crystal	system	method	remark	result
melt-quenched amorphous InGaZnO$_{4}$ (quench rate 3 K/ps)	Zn atom (bonded to 4 O; 2.04 Å from the defect) at an O vacancy (charge 0; the missing O was bonded to 2 In and 1 Zn; nearest metals In at 1.8 Å, In at 1.9 Å, Zn at 2.0 Å, Ga at 3.0 Å and Zn at 3.4 Å)	r2SCAN	such values missed their lab check; a learned potential made the glass	⁶⁷Zn NMR quadrupolar coupling parameter C_Q 27.9 MHz; quadrupole asymmetry parameter η 0.87
amorphous In-Ga-Zn oxide (In:Ga:Zn = 1:3:6)	Zn atom (bonded to 4 O; 3.99 Å from the defect) at interstitial H (charge +1; as a hydroxyl; nearest metals Ga at 2.3 Å, Zn at 2.5 Å, In at 2.6 Å, In at 2.9 Å and Ga at 2.9 Å)	r2SCAN	such values missed their lab check; a learned potential made the glass	⁶⁷Zn NMR quadrupolar coupling parameter C_Q 20.8 MHz; quadrupole asymmetry parameter η 0.68
amorphous In-Ga-Zn-O (In:Ga:Zn = 1:1:4)	Zn atom (bonded to 4 O at 1.88 to 2.08 Å), quenched structure 4, no defects	HSE06 on r²SCAN geometries	such values missed their lab check; a learned potential made the glass	⁶⁷Zn NMR quadrupolar coupling parameter C_Q 32.9 MHz
amorphous In-Ga-Zn-O (In:Ga:Zn = 2:1:2)	Zn atom (bonded to 4 O at 1.88 to 2.04 Å), quenched structure 2, no defects	LAK on r²SCAN geometries	such values missed their lab check; a learned potential made the glass	⁶⁷Zn NMR quadrupolar coupling parameter C_Q -22.5 MHz
amorphous In-Ga-Zn-O (In:Ga:Zn = 1:1:2)	Zn atom (bonded to 4 O; 3.80 Å from the defect) at an O vacancy (charge 0; the missing O was bonded to 1 In and 3 Zn; nearest metals In at 1.6 Å, Zn at 1.8 Å, Zn at 2.3 Å, Zn at 2.4 Å and Ga at 3.6 Å)	r2SCAN	such values missed their lab check; a learned potential made the glass	⁶⁷Zn NMR quadrupolar coupling parameter C_Q 27.0 MHz; quadrupole asymmetry parameter η 0.72